DFT results

Calculations on monoclinic Na₄I₃Br [P2/c, #13] with r2SCAN+rVV10 yield a ⟨q_Bader⟩(Na) of 0.87 e, a ⟨q_Bader⟩(I) of -0.86 e and a ⟨q_Bader⟩(Br) of -0.89 e.
Calculations on orthorhombic cesium zinc palladium fluoride CsZnPdF₅ [Imma, #74] with r²SCAN yield a volume of 16 Å³/atom.
Calculations on tetragonal Ni₇As₂Te [I4/mmm, #139] with r²SCAN yield a L* (CIELAB colour) of 75, an a* value of 3, a b* of 10 and a C* of 10.
With r2SCAN+U, we obtain for monoclinic calcium bismuth chromium oxide CaBiCrO₅ [P2₁/c, #14] a minimum chromium–oxygen bond distance d_min of 1.68 Å, a minimum bismuth–oxygen bond distance d_min of 2.12 Å and a minimum calcium–oxygen bond distance d_min of 2.30 Å.